First-principles data

Q: What does PBE give for BiNaO6SnTi [R3] (remark: doubtful: it includes the strain energy of another functional's geometry)?
A: The energy of mixing from NaBiTi2O6 and NaBiSn2O6 in the R3 structure is 17.41 meV/atom.